Crystal, System, Method, Shortest oxygen-tungsten distance [Å], Q_Bader of solute O [e], Atomic volume of the O solute (Voronoi) [Å3]
"oxygen interstitial impurity at the Σ75 asymmetric boundary in bcc tungsten ((3 4̄ 0)/(2 1̄1 10), 52.2° misorientation)", "site ranked 15 of 117 by stability with a machine-learned interatomic potential (1 = most stable), 0.66 solute atoms/nm²", r²SCAN, 2.05, -1.30, 12.0